Relaxed structures from a DFT study of randomly placed Mg atoms on Ir sites in Ir (Fm-3m); 2.9 per 100 lattice sites

They can include metastable forms, forms that only their symmetry keeps from distorting, and reference structures, such as a clean host or a free molecule. Many lattices were held, and may come from another functional. Learned potentials proposed many of the starting structures, and made any amorphous part.

A periodic cell (202 Ir and 6 Mg atoms), relaxed in PBEsol with the lattice free:
208
Lattice="3.8413 -9.5905 9.5926 3.8367 -7.6741 -11.5106 13.4282 5.7509 0.0031" pbc="T T T"
Ir 3.853 -7.668 -11.507
Ir 5.729 -7.667 -9.589
Ir 7.659 -5.764 -9.564
Ir 11.534 -5.751 -9.608
Ir 9.595 -3.839 -9.587
Ir 13.413 -3.826 -9.591
Ir 17.281 -3.837 -9.579
Ir 15.345 -1.937 -9.585
Ir 5.739 -9.594 -7.657
Ir 9.602 -9.599 -7.657
Ir 3.827 -7.669 -7.656
Ir 7.68 -7.667 -7.679
Ir 11.523 -7.675 -7.665
Ir 5.77 -5.759 -7.687
Ir 9.599 -5.76 -7.678
Ir 13.424 -5.756 -7.663
Ir 17.275 -5.767 -7.661
Ir 7.677 -3.828 -7.663
Ir 11.514 -3.836 -7.674
Ir 15.354 -3.845 -7.677
Ir 13.433 -1.923 -7.667
Ir 15.339 -0.003 -7.655
Ir 9.589 -11.51 -5.757
Ir 7.678 -9.589 -5.773
Ir 5.754 -7.678 -5.76
Ir 9.589 -7.675 -5.754
Ir 13.428 -7.674 -5.758
Ir 17.268 -7.676 -5.756
Ir 3.848 -5.76 -5.769
Ir 15.346 -5.758 -5.766
Ir 5.747 -3.836 -5.751
Ir 9.599 -3.838 -5.756
Ir 13.432 -3.839 -5.757
Ir 7.684 -1.935 -5.78
Ir 11.515 -1.92 -5.754
Ir 15.349 -1.921 -5.754
Ir 13.419 0 -5.759
Ir 5.764 -11.514 -5.749
Ir 11.522 -9.591 -5.746
Ir 11.503 -5.757 -5.746
Ir 7.671 -5.75 -5.746
Ir 17.256 -3.84 -5.743
Ir 5.778 -1.92 -3.854
Ir 7.675 -0.017 -3.863
Ir 9.598 -13.43 -3.835
Ir 7.663 -11.502 -3.846
Ir 11.505 -11.504 -3.833
Ir 15.349 -11.519 -3.837
Ir 5.764 -9.603 -3.837
Ir 9.599 -9.6 -3.839
Ir 13.424 -9.597 -3.839
Ir 17.266 -9.595 -3.831
Ir 3.852 -7.675 -3.825
Ir 7.676 -7.678 -3.842
Ir 11.512 -7.677 -3.83
Ir 15.347 -7.677 -3.838
Ir 19.183 -7.684 -3.83
Ir 9.611 -5.753 -3.841
Ir 13.433 -5.755 -3.838
Ir 17.265 -5.759 -3.834
Ir 5.741 -5.75 -3.84
Ir 3.841 -3.839 -3.84
Ir 7.672 -3.845 -3.841
Ir 11.503 -3.843 -3.831
Ir 15.355 -3.822 -3.841
Ir 9.588 -1.922 -3.835
Ir 13.426 -1.932 -3.838
Ir 11.521 -0.008 -3.833
Mg 15.346 -0.007 -3.839
Ir 13.414 1.924 -3.837
Ir 9.58 -15.325 -1.919
Ir 7.673 -13.412 -1.918
Ir 11.52 -13.446 -1.918
Ir 15.355 -13.405 -1.906
Ir 5.762 -11.519 -1.916
Ir 9.593 -11.512 -1.917
Ir 13.428 -11.515 -1.919
Ir 17.264 -11.521 -1.914
Ir 7.678 -9.593 -1.917
Ir 11.511 -9.591 -1.911
Ir 15.347 -9.591 -1.92
Ir 19.183 -9.594 -1.911
Ir 5.762 -7.675 -1.92
Ir 9.588 -7.67 -1.919
Ir 13.429 -7.674 -1.916
Ir 17.265 -7.677 -1.913
Ir 7.681 -5.769 -1.921
Ir 11.514 -5.763 -1.915
Ir 15.349 -5.756 -1.918
Ir 3.848 -5.744 -1.917
Ir 1.91 -3.838 -1.91
Ir 5.768 -3.845 -1.913
Ir 9.591 -3.841 -1.919
Ir 13.431 -3.838 -1.918
Ir 17.269 -3.839 -1.915
Mg 3.85 -1.925 -1.917
Ir 7.668 -1.898 -1.924
Ir 11.527 -1.937 -1.925
Ir 15.345 -1.932 -1.904
Ir 5.782 0.002 -1.927
Ir 9.607 -0.021 -1.919
Ir 13.411 -0.011 -1.906
Ir 11.49 1.915 -1.906
Ir 13.434 3.826 -1.921
Ir 7.67 -15.336 0.003
Ir 9.596 -13.427 0.004
Ir 7.678 -11.507 0.002
Ir 11.513 -11.513 0
Ir 15.341 -11.489 0.013
Ir 5.757 -9.595 0.001
Ir 9.597 -9.595 0.001
Ir 13.438 -9.597 0.008
Ir 17.273 -9.594 0.006
Ir 3.844 -7.671 -0.004
Ir 7.682 -7.684 -0.002
Ir 11.515 -7.677 0.001
Ir 15.347 -7.673 -0.002
Ir 19.187 -7.68 0.012
Ir 5.766 -5.754 0.012
Ir 9.599 -5.754 0.001
Ir 13.432 -5.757 0.002
Ir 17.27 -5.761 -0.001
Ir 3.838 -3.859 -0.002
Ir 7.687 -3.853 0
Ir 15.35 -3.852 0.008
Ir 11.51 -3.839 0.001
Ir 1.86 -1.917 0
Ir 5.825 -1.929 0.005
Ir 9.587 -1.921 0.001
Ir 13.431 -1.928 0.002
Mg 3.84 0.03 0.005
Ir 7.659 -0.011 0.019
Ir 11.499 -0.014 0.001
Ir 15.341 -0.003 -0.011
Ir 5.764 1.939 0.017
Ir 9.592 1.921 0.003
Ir 13.42 1.902 -0.005
Ir 11.516 3.856 -0.016
Ir 7.677 -13.428 1.924
Ir 5.757 -11.498 1.912
Ir 9.589 -11.51 1.923
Ir 13.427 -11.508 1.927
Ir 7.678 -9.593 1.92
Ir 11.511 -9.586 1.92
Ir 15.339 -9.596 1.909
Ir 5.763 -7.675 1.925
Ir 9.593 -7.667 1.92
Ir 13.431 -7.672 1.922
Ir 17.261 -7.676 1.926
Ir 7.679 -5.773 1.916
Ir 11.517 -5.758 1.919
Ir 15.356 -5.753 1.92
Ir 3.835 -5.745 1.92
Ir 1.888 -3.847 1.911
Ir 5.771 -3.842 1.916
Ir 9.598 -3.841 1.921
Ir 13.432 -3.839 1.921
Ir 17.265 -3.83 1.918
Mg 3.838 -1.94 1.921
Ir 7.658 -1.941 1.94
Ir 11.517 -1.907 1.926
Ir 15.355 -1.933 1.92
Ir 5.8 0.008 1.928
Ir 9.588 -0.015 1.916
Ir 13.431 -0.02 1.921
Mg 11.498 1.917 1.914
Ir 5.76 -13.414 3.829
Ir 5.757 -9.594 3.84
Ir 9.596 -9.588 3.841
Ir 13.433 -9.59 3.846
Ir 3.841 -7.664 3.832
Ir 7.67 -7.667 3.827
Ir 15.357 -7.678 3.827
Ir 9.601 -5.753 3.837
Ir 13.43 -5.757 3.839
Ir 17.263 -5.76 3.828
Ir 5.752 -5.75 3.837
Ir 3.831 -3.851 3.847
Ir 7.678 -3.845 3.846
Ir 11.514 -3.828 3.832
Ir 15.351 -3.84 3.844
Ir 9.588 -1.921 3.838
Ir 13.43 -1.92 3.84
Ir 15.346 -0.005 3.843
Ir 7.678 -11.509 3.856
Ir 11.516 -7.674 3.853
Ir 11.509 -0.015 3.854
Ir 5.748 -11.529 5.743
Ir 9.585 -7.67 5.748
Ir 13.446 -7.673 5.75
Ir 11.514 -5.75 5.749
Ir 7.675 -5.749 5.747
Ir 17.265 -3.838 5.743
Ir 7.68 -9.579 5.755
Ir 5.764 -7.678 5.762
Ir 3.842 -5.766 5.767
Ir 15.347 -5.744 5.769
Ir 9.598 -3.844 5.758
Ir 13.436 -3.847 5.755
Ir 11.512 -1.933 5.767
Ir 15.344 -1.919 5.757
Ir 5.722 -9.579 7.661
Ir 3.83 -7.66 7.672
Ir 7.698 -7.685 7.664
Mg 11.524 -7.68 7.682
Ir 9.582 -5.752 7.674
Ir 13.439 -5.739 7.676
Ir 15.361 -3.814 7.669

A periodic cell (202 Ir and 6 Mg atoms), relaxed in PBEsol with the lattice free:
208
Lattice="3.8307 -7.673 -11.511 -11.5084 3.8312 -7.676 7.6755 11.5116 -3.8338" pbc="T T T"
Ir -1.929 3.844 -21.106
Ir 0 5.751 -21.1
Ir -5.771 -1.915 -19.188
Ir -3.838 -0.005 -19.182
Ir -1.929 1.918 -19.176
Ir -3.841 3.833 -19.184
Ir -0.006 3.829 -19.189
Ir -1.923 5.751 -19.188
Ir 1.902 5.759 -19.164
Ir -0.005 7.675 -19.179
Ir -5.761 -3.843 -17.27
Ir -7.682 -1.925 -17.269
Ir -3.844 -1.924 -17.26
Ir -5.759 -0.002 -17.266
Ir -1.923 -0.012 -17.252
Ir -3.831 1.912 -17.27
Ir -0.007 1.915 -17.273
Ir 3.835 1.913 -17.265
Ir -1.919 3.843 -17.261
Ir 1.915 3.83 -17.267
Ir 5.75 3.836 -17.261
Ir -3.844 5.743 -17.266
Ir -0.002 5.753 -17.271
Ir 3.839 5.759 -17.262
Ir -1.931 7.669 -17.274
Ir 1.915 7.677 -17.251
Ir -0.005 9.588 -17.265
Ir -7.685 -0.004 -15.365
Ir 0.009 0 -15.358
Ir -3.846 3.838 -15.366
Ir 1.919 5.734 -15.366
Ir -1.91 5.753 -15.353
Ir -0.019 7.661 -15.351
Ir 3.839 7.687 -15.354
Ir 1.912 9.584 -15.369
Ir -3.84 -3.845 -15.35
Ir -0.013 -3.838 -15.337
Ir -5.759 -1.921 -15.348
Ir -1.928 -1.911 -15.334
Ir 1.914 -1.923 -15.349
Ir -3.834 -0.002 -15.341
Ir 3.833 -0.005 -15.347
Ir -5.754 1.904 -15.346
Ir -1.921 1.921 -15.343
Ir 1.916 1.92 -15.348
Ir 5.751 1.919 -15.343
Ir -0.001 3.83 -15.348
Ir 3.835 3.837 -15.346
Ir 7.68 3.827 -15.342
Ir 5.76 5.754 -15.35
Ir -3.836 7.671 -15.348
Ir -1.913 9.59 -15.328
Ir -5.773 0.01 -13.454
Ir 0.003 9.6 -13.451
Ir -1.92 11.532 -13.452
Ir -0.012 -5.758 -13.422
Ir -1.917 -3.838 -13.441
Ir 1.919 -3.835 -13.429
Ir -3.846 -1.927 -13.43
Ir -0.001 -1.92 -13.429
Ir 3.834 -1.91 -13.421
Ir -9.59 -0.003 -13.432
Ir -1.91 -0.013 -13.442
Ir 1.91 0.001 -13.428
Ir 5.753 0.003 -13.425
Ir -7.665 1.91 -13.434
Ir -3.833 1.931 -13.442
Ir -0.007 1.919 -13.422
Ir 3.834 1.92 -13.428
Ir 7.666 1.92 -13.423
Ir -5.757 3.832 -13.434
Ir -1.929 3.822 -13.443
Ir 1.92 3.85 -13.431
Ir 5.765 3.826 -13.426
Ir 9.589 3.839 -13.428
Ir -0.01 5.745 -13.432
Ir 3.849 5.746 -13.434
Ir -3.837 5.753 -13.429
Ir 7.67 5.753 -13.426
Ir -5.761 7.662 -13.434
Ir -1.905 7.658 -13.419
Mg 1.915 7.667 -13.418
Ir 5.734 7.67 -13.429
Ir -3.847 9.587 -13.444
Ir 1.906 -5.749 -11.514
Ir 0.003 -3.84 -11.503
Ir 3.839 -3.844 -11.514
Ir -1.917 -1.933 -11.51
Ir 1.913 -1.92 -11.512
Ir 5.753 -1.918 -11.508
Ir -7.661 -0.004 -11.512
Mg -3.835 0.001 -11.52
Ir -0.017 0.001 -11.511
Ir 3.835 -0.008 -11.517
Ir -9.597 1.931 -11.531
Ir -5.758 1.918 -11.492
Ir -1.905 1.926 -11.517
Ir 1.915 1.918 -11.508
Ir 5.745 1.92 -11.504
Ir -7.677 3.848 -11.516
Ir -3.839 3.819 -11.509
Ir 0.012 3.847 -11.509
Ir 3.834 3.843 -11.514
Ir 7.676 3.836 -11.5
Ir -5.764 5.749 -11.522
Ir -1.919 5.748 -11.53
Ir 1.918 5.726 -11.496
Ir 5.756 5.751 -11.512
Ir 9.584 5.758 -11.511
Ir -3.861 7.665 -11.521
Ir 0.024 7.662 -11.505
Ir 3.846 7.663 -11.492
Ir 7.66 7.683 -11.511
Ir -5.73 9.589 -11.505
Mg -1.909 9.619 -11.527
Ir 1.895 9.625 -11.505
Ir -3.844 11.529 -11.52
Ir 0 11.507 -11.503
Ir -1.899 13.405 -11.505
Ir 1.924 -3.839 -9.587
Ir -3.827 -1.917 -9.582
Ir -0.003 -1.931 -9.604
Ir 3.832 -1.915 -9.593
Ir -5.77 -0.035 -9.604
Ir -1.909 0 -9.582
Ir 1.914 -0.003 -9.593
Ir 5.747 0 -9.593
Ir -7.681 1.924 -9.613
Ir -3.83 1.929 -9.596
Ir -0.012 1.913 -9.574
Ir 3.839 1.92 -9.605
Ir -9.593 3.833 -9.594
Ir -5.758 3.831 -9.599
Ir 1.931 3.818 -9.578
Ir 5.753 3.836 -9.595
Ir -1.919 3.855 -9.59
Ir -3.845 5.735 -9.589
Ir 0.015 5.744 -9.592
Ir -7.663 5.751 -9.58
Ir 3.843 5.757 -9.589
Ir 7.672 5.756 -9.59
Ir -5.734 7.667 -9.592
Mg -1.909 7.655 -9.587
Ir 1.908 7.68 -9.61
Ir 5.764 7.678 -9.581
Ir -7.668 9.588 -9.594
Ir -3.864 9.596 -9.583
Ir 0.035 9.603 -9.568
Ir 3.824 9.583 -9.593
Ir -1.91 11.501 -9.58
Ir 1.928 11.511 -9.571
Ir -0.015 13.436 -9.565
Ir -1.913 -1.925 -7.675
Ir 1.915 -1.917 -7.678
Ir -3.825 -0.016 -7.694
Ir 0.005 -0.008 -7.675
Ir 3.835 0 -7.675
Mg -5.768 1.905 -7.671
Ir -1.945 1.921 -7.682
Ir 1.931 1.921 -7.687
Ir 5.747 1.918 -7.677
Ir -7.689 3.838 -7.672
Ir -3.828 3.847 -7.664
Ir -0.001 3.841 -7.68
Ir 3.843 3.836 -7.664
Ir -5.762 5.737 -7.681
Ir -1.91 5.749 -7.66
Ir 1.917 5.75 -7.674
Ir 5.75 5.755 -7.681
Ir -3.849 7.668 -7.662
Ir 0.004 7.658 -7.658
Ir 3.838 7.67 -7.672
Ir 7.664 7.676 -7.679
Ir -1.917 9.61 -7.671
Ir 1.925 9.576 -7.651
Ir 5.759 9.596 -7.668
Ir 0.002 11.506 -7.673
Ir 3.847 11.513 -7.667
Ir 0.006 -1.902 -5.752
Ir -1.933 -0.014 -5.757
Ir 1.919 -0.011 -5.76
Mg 0.006 1.917 -5.754
Ir 3.813 1.918 -5.762
Ir 1.927 3.851 -5.753
Ir 0.005 5.738 -5.752
Ir -3.844 5.751 -5.764
Ir 3.849 5.764 -5.752
Ir -1.923 7.67 -5.762
Ir 3.839 9.597 -5.756
Ir 5.758 11.511 -5.755
Ir -3.813 1.913 -5.741
Ir -5.753 3.844 -5.747
Ir -1.927 3.838 -5.742
Ir 1.926 7.672 -5.749
Ir 5.753 7.666 -5.748
Ir 7.681 9.58 -5.745
Ir -5.748 1.907 -3.859
Ir -0.006 -0.004 -3.826
Ir -1.918 1.924 -3.829
Ir 1.937 1.915 -3.824
Ir 0.007 3.847 -3.819
Ir 3.838 3.842 -3.835
Ir 1.923 5.753 -3.835
Ir 3.834 7.676 -3.84
Ir 5.749 9.6 -3.835
Ir -0.009 1.919 -1.943
Ir 1.921 3.837 -1.917
Ir 0.001 0.001 -0.004

A periodic cell (202 Ir and 6 Mg atoms), relaxed in PBEsol with the lattice free:
208
Lattice="0.0024 11.506 -7.6694 0.0004 -7.6708 -11.5041 -15.3539 -0.002 0.0019" pbc="T T T"
Ir -11.531 1.891 -17.255
Ir -7.658 1.942 -17.255
Ir -3.836 1.901 -17.255
Ir -0.002 1.922 -17.253
Ir -13.45 3.826 -17.26
Ir -9.609 3.814 -17.26
Ir -5.73 3.818 -17.258
Mg -1.918 3.841 -17.255
Ir -13.442 -1.923 -15.329
Ir -9.59 -1.918 -15.33
Ir -11.515 0.001 -15.326
Ir -7.677 -0.007 -15.331
Ir -3.834 -0.004 -15.338
Ir 0.002 -0.002 -15.344
Ir -13.435 1.918 -15.338
Ir -9.593 1.91 -15.349
Ir -5.755 1.921 -15.336
Ir -1.917 1.907 -15.33
Ir -15.348 3.845 -15.33
Ir -11.507 3.841 -15.338
Ir -7.673 3.821 -15.322
Ir -3.851 3.841 -15.326
Ir -13.449 5.745 -15.346
Ir -9.607 5.763 -15.309
Ir -5.732 5.764 -15.339
Ir -1.911 5.757 -15.326
Ir -13.439 -3.837 -13.423
Ir -9.596 -3.843 -13.427
Ir -5.753 -3.846 -13.424
Ir -1.915 -3.827 -13.435
Ir -11.505 -1.92 -13.424
Ir -7.665 -1.909 -13.415
Ir -3.85 -1.919 -13.409
Ir -0.001 -1.917 -13.401
Ir -13.436 0 -13.43
Ir -9.6 0.001 -13.422
Ir -5.746 0.003 -13.426
Ir -1.918 -0.006 -13.417
Ir -11.516 1.925 -13.416
Ir -7.679 1.907 -13.416
Ir -3.833 1.918 -13.43
Ir 0.002 1.915 -13.431
Ir -13.429 3.828 -13.41
Ir -9.594 3.818 -13.426
Ir -5.763 3.828 -13.404
Ir -1.915 3.833 -13.435
Ir -11.536 5.754 -13.42
Ir -7.658 5.759 -13.449
Ir -3.825 5.754 -13.408
Ir 0.003 5.754 -13.42
Ir -5.758 7.656 -13.413
Ir -13.434 -5.753 -11.499
Ir -9.603 -5.756 -11.514
Ir -5.743 -5.754 -11.517
Ir -1.921 -5.738 -11.513
Ir -11.515 -3.837 -11.508
Ir -7.678 -3.825 -11.506
Ir -3.834 -3.841 -11.505
Ir 0.001 -3.845 -11.502
Ir -13.441 -1.918 -11.518
Ir -9.604 -1.921 -11.498
Ir -5.756 -1.921 -11.506
Ir -1.902 -1.909 -11.526
Ir -15.347 0.01 -11.499
Ir -11.517 0.009 -11.501
Ir -7.675 0.009 -11.504
Ir -3.84 0.009 -11.504
Ir -13.447 1.904 -11.5
Ir -9.592 1.938 -11.506
Ir -5.744 1.913 -11.508
Ir -1.919 1.918 -11.503
Ir -11.534 3.818 -11.511
Ir -7.663 3.825 -11.512
Ir -3.831 3.835 -11.506
Ir 0.001 3.832 -11.508
Ir -5.78 5.748 -11.489
Ir -13.407 5.754 -11.508
Mg -9.596 5.761 -11.513
Ir -1.918 5.758 -11.501
Ir -15.345 7.663 -11.5
Ir -11.535 7.68 -11.496
Ir -7.655 7.688 -11.498
Ir -3.837 7.668 -11.5
Ir -11.503 -5.755 -9.583
Mg -7.678 -5.768 -9.588
Ir -15.339 -5.745 -9.582
Ir -3.867 -5.743 -9.581
Ir -13.421 -3.826 -9.588
Ir -9.598 -3.838 -9.596
Ir -5.76 -3.825 -9.597
Ir -1.921 -3.848 -9.589
Ir -11.531 -1.917 -9.594
Ir -7.67 -1.938 -9.624
Ir -3.822 -1.913 -9.6
Ir -0.002 -1.922 -9.587
Ir -13.431 -0.013 -9.584
Ir -9.587 0.004 -9.592
Ir -5.76 0.005 -9.592
Ir -1.927 -0.01 -9.587
Ir -11.516 1.908 -9.596
Ir -7.675 1.919 -9.584
Ir -3.834 1.915 -9.587
Ir 0.001 1.914 -9.586
Ir -13.433 3.838 -9.582
Ir -9.597 3.824 -9.578
Ir -5.754 3.838 -9.592
Ir -1.918 3.836 -9.587
Ir -11.523 5.746 -9.556
Ir -7.662 5.746 -9.583
Ir -3.837 5.748 -9.582
Ir -0.004 5.749 -9.598
Ir -13.435 7.667 -9.578
Ir -9.597 7.676 -9.573
Ir -5.75 7.67 -9.584
Ir -1.917 7.659 -9.59
Ir -11.502 9.592 -9.603
Ir -7.677 9.576 -9.597
Ir -3.842 9.592 -9.589
Ir 0 9.587 -9.591
Ir -7.673 -3.866 -7.657
Ir -11.523 -3.846 -7.667
Ir -3.831 -3.839 -7.67
Ir -0.002 -3.833 -7.672
Ir -13.419 -1.917 -7.663
Mg -9.575 -1.925 -7.66
Mg -5.776 -1.914 -7.665
Ir -1.931 -1.918 -7.664
Ir -11.523 0.005 -7.668
Ir -7.671 0.036 -7.67
Ir -3.83 0.005 -7.667
Ir 0 -0.003 -7.671
Ir -13.441 1.924 -7.67
Ir -9.605 1.902 -7.658
Ir -5.748 1.91 -7.673
Ir -1.912 1.924 -7.674
Ir -11.509 3.811 -7.68
Ir -7.676 3.829 -7.666
Ir -3.842 3.822 -7.668
Ir 0.002 3.82 -7.668
Ir -13.45 5.746 -7.665
Ir -9.584 5.751 -7.695
Ir -5.75 5.752 -7.659
Ir -1.915 5.753 -7.665
Ir -11.51 7.678 -7.683
Ir -7.68 7.67 -7.674
Ir -3.834 7.673 -7.67
Ir 0.002 7.676 -7.668
Ir -13.436 9.578 -7.67
Ir -9.594 9.592 -7.66
Ir -5.755 9.585 -7.671
Ir -1.917 9.575 -7.684
Ir -9.591 -3.83 -5.757
Ir 0.001 -1.916 -5.755
Ir -13.434 0.006 -5.753
Ir -1.914 0.011 -5.752
Ir -9.585 3.828 -5.752
Ir -1.916 3.837 -5.751
Ir -15.33 5.755 -5.763
Mg -11.508 5.752 -5.755
Ir -7.687 5.757 -5.754
Ir -3.842 5.755 -5.762
Ir -1.921 7.691 -5.75
Ir -13.435 -3.837 -5.75
Ir -1.919 -3.825 -5.74
Ir -11.527 -1.921 -5.742
Ir -7.674 -1.913 -5.707
Ir -3.828 -1.916 -5.745
Ir -9.592 0.014 -5.744
Ir -5.764 0.017 -5.744
Ir -11.52 1.928 -5.745
Ir -7.665 1.907 -5.746
Ir -3.834 1.92 -5.747
Ir -0.011 1.911 -5.742
Ir -13.443 3.822 -5.748
Ir -5.757 3.834 -5.749
Ir -13.425 7.673 -5.748
Ir -9.582 7.689 -5.745
Ir -5.769 7.664 -5.75
Ir -13.459 -1.909 -3.828
Ir -9.607 -1.934 -3.844
Ir -5.733 -1.907 -3.84
Ir -1.91 -1.923 -3.831
Ir -15.352 -0.006 -3.828
Ir -11.523 -0.009 -3.825
Ir -7.67 -0.009 -3.83
Ir -3.838 -0.006 -3.835
Ir -13.426 1.918 -3.829
Ir -9.594 1.925 -3.823
Ir -5.757 1.927 -3.823
Ir -1.926 1.912 -3.826
Ir -15.349 3.838 -3.836
Ir -11.518 3.828 -3.824
Ir -7.679 3.84 -3.829
Ir -3.836 3.845 -3.839
Ir -1.913 5.75 -3.836
Ir -5.757 5.753 -3.836
Ir -13.433 -0.001 -1.92
Ir -9.593 0.003 -1.907
Ir -5.765 0.009 -1.917
Ir -1.917 -0.001 -1.899
Ir -11.529 1.908 -1.916
Ir -7.68 1.919 -1.904
Ir -3.823 1.918 -1.927
Ir 0.001 1.919 -1.919
Ir -15.348 0 -0.007
Ir -11.522 0.001 -0.003
Ir -7.672 -0.007 -0.011
Ir -3.844 -0.003 -0.009
